RPBE gives a Si dangling bond (backed by two Si and one Ge, a centre of the Pb family) near the interface of SiO₂/Si₀.₇₅Ge₀.₂₅(001) interface with the Si₀.₇₅Ge₀.₂₅ strained to Si (0.9 Å into the Si0.75Ge0.25 from interface 1, total charge 0, reaction: Si-Cl + H2O → Si-OH + HCl) (remark: one path at one site in one model; not checked against measurements) an energy of the reaction's starting structure, taking the isolated uncharged passivated site plus H₂O in vacuum as zero of 0.84 eV, an energy of the activated complex (ref. charge-neutral passivated site alone and free H₂O) of 1.47 eV and a FS energy vs. lone neutral passivated center and H₂O(g) of 1.35 eV.